ZrMnAl (Imma, #74), (010) face | DFT (r2SCAN) | surface energy σ: 1.88 J/m^2